Within r2SCAN+rVV10, wurtzite AlN with Y on 33.3% of the cation sites ((0001) film at 0% biaxial strain, one quasi-random Al32Y16N48 cell) is found to have a mean q_B(Al) of 2.48 e, a mean q_B(Y) of 1.96 e and a mean q_B(N) of -2.31 e.

SiI3CH2CHCH2 adsorbed on Ni/Si-terminated NiSi(111) was studied in rev-vdW-DF2 (remark: this method missed its lab check on binding energies), where its harmonic ΔG_ads at 200 °C, 10 Pa equals -0.31 eV, its harmonic ΔG_ads at 300 °C, 10 Pa equals 0.02 eV and its harmonic ΔG_ads at 400 °C, 10 Pa equals 0.35 eV.

Within PW6B95-D3(BJ)//ωB97X-D3(BJ), AlF₃ + H₂O₂ → Al(OOH)F₂ + HF (gas-phase protonolysis) is found to have a H(products) − H(reactants) at 298 K of 23.8 kJ/mol.

Within r2SCAN+rVV10, the reaction HCl(g) → HCl(surface, split or whole) on HCl/anatase-TiO₂(101) (coverage 7.8 nm⁻², clean starting surface) (surface area of 1.16 nm² per cell) (remark: not checked against measurements) is found to have an integral reaction energy at this coverage, averaged from zero coverage of -0.96 eV and an average reaction energy from 5.2 per nm² to this coverage of -0.32 eV.

Within CCSD(T)//ωB97X-D3(BJ), the reaction GeH(NH₂)(g) → GeH(g) + NH₂(g) (remark: not checked against measurements) is found to have a BDE at 0 K of 3.77 eV.

Within r²SCAN, a free-standing 0.46 nm diameter [100] nanowire of Ag (Fm-3m) (4 atoms per repeat, 300 K, current along the wire) (remark: not checked against measurements) is found to have a G_ball (ΔE_F = -0.2 eV) of 2.97 G₀, a G_ball (ΔE_F = -0.1 eV) of 3.00 G₀, a G_ball (ΔE_F = +0.1 eV) of 3.00 G₀ and a G_ball (ΔE_F = +0.2 eV) of 3.04 G₀.

Within r2SCAN+rVV10, wurtzite Ga0.75Sc0.25N with Y on 2.08% of the cation sites (stress-free, one quasi-random Ga35Sc12YN48 cell, uniform polarization reversal through the layered hexagonal structure) (remark: not checked against measurements) is found to have a polarization reversal barrier of 257.9 meV per formula unit and an energy of the switched state referenced to the as-built state, dopants staying on the same sites of 4.7 meV per formula unit.

CH₃N on Cu(111) was studied in optB88-vdW//rev-vdW-DF2 (remark: the same calculation in rev-vdW-DF2 missed its lab check), where its formation energy w.r.t. CH₄(g) + NH₃(g) + H₂(g) equals 1.48 eV.